## monoclinic AuLaSe$_{2}$ in C2/m, monoclinic
DFT-r2SCAN results
mean distance from the Se site to its first shell of neighbours: 2.417 Å

## Pd2Se2IBr3 in Pm
r2SCAN+rVV10 results
mean distance from the Se site to its first shell of neighbours: 2.584 Å

## Ag2SiSe3 in P21/c
DFT-PBEsol results
mean distance from the Se site to its first shell of neighbours: 2.301 Å

## Sc2Ge2Se7 in C2/m
DFT-r2SCAN results
mean distance from the Se site to its first shell of neighbours: 2.365 Å